Simulation summary

1. LaSnSb3 [Pbcm, #57]: r²SCAN+rVV10 average QTAIM atomic volume of La 23.2 Å³, average QTAIM atomic volume of Sn 26.1 Å³, average QTAIM atomic volume of Sb 32.5 Å³